At the MACE-MPA-0 (machine-learned potential) level, Zn4O3Se (I-42m) shows a shear modulus (Hill average) of 35.67 GPa, a Young's modulus (Hill average) of 95.93 GPa, an elastic constant C11 of 132.2 GPa, an elastic constant C12 of 91.03 GPa, an elastic constant C13 of 88.68 GPa and an elastic constant C33 of 125.6 GPa.
According to r2SCAN meta-GGA, RbTlZn2P2 (P-3m1) has a shear modulus (Hill average) of 28.35 GPa, a Young's modulus (Hill average) of 70.12 GPa, an elastic constant C11 of 117.8 GPa, an elastic constant C12 of 37.82 GPa and an elastic constant C13 of 15.86 GPa.
At the PET-OMat-S (machine-learned potential) level, Sc4Ag2HgAl (R-3m) (on the lattice of Sc4Ag2ZnAl) shows a shear modulus (Hill average) of 34.11 GPa, a Young's modulus (Hill average) of 90.97 GPa, an elastic constant C11 of 152.7 GPa, an elastic constant C12 of 66.46 GPa, an elastic constant C13 of 53.58 GPa and an elastic constant C33 of 167.2 GPa.
At the MACE-MPA-0 (machine-learned potential) level, Ca2AgSbS4 (Imma) (Imma ordered phase, 62% dissimilar pairs) shows a shear modulus (Hill average) of 23.01 GPa, a Young's modulus (Hill average) of 61.57 GPa, a highest zone-centre vibration of the computed cell of 264.9 cm⁻¹, an energy relative to the P2/m order of -17.77 meV/atom, a Poisson's ratio (Hill average) of 0.338 and a longitudinal speed of sound in a polycrystal of 4.824 km/s.
At the MACE-MPA-0 (machine-learned potential) level, BaGe2 (P6/mmm) shows a shear modulus (Hill average) of 13.57 GPa, a Young's modulus (Hill average) of 36.87 GPa, an energy relative to the I41/amd structure of 17.74 meV/atom and a Poisson's ratio (Hill average) of 0.358.
According to MACE-MPA-0 (machine-learned potential), Y2Ta2Rh3 (R-3m) has a shear modulus (Hill average) of 32.67 GPa, a Young's modulus (Hill average) of 85.22 GPa, an elastic constant C11 of 173.3 GPa, an elastic constant C12 of 98.86 GPa, an elastic constant C13 of 49.89 GPa and an elastic constant C33 of 56.76 GPa.
According to DFT-LDA, SnGeTe2 (P4/mmm) has a shear modulus (Hill average) of 38.77 GPa, a Young's modulus (Hill average) of 93.57 GPa, an elastic constant C11 of 102.1 GPa, an elastic constant C12 of 58.66 GPa, an elastic constant C13 of -0.22 GPa and an elastic constant C33 of 157.7 GPa.
According to BEEF-vdW, ordered AlTe0.5Se0.5 (P3m1) has a shear modulus (Hill average) of 11.07 GPa, a Young's modulus (Hill average) of 27.57 GPa, an elastic constant C11 of 71.78 GPa, an elastic constant C12 of 18.34 GPa and an elastic constant C13 of 4.07 GPa.